Computed values

## GaN, Sb_Ga center, charge +1, spin 1/2, about C3v symmetry, nucleus: Ga with 4 N at 1.95 Å, 3.05 Å from the atom with the most spin
DD-PBE0 on HSE06 geometries results
remark: the isotropic part lacks core polarization
isotropic hyperfine parameter a(⁶⁹Ga): -6.82 MHz
axial hyperfine coupling constant b of ⁶⁹Ga (with A∥ = a + 2b): 0.38 MHz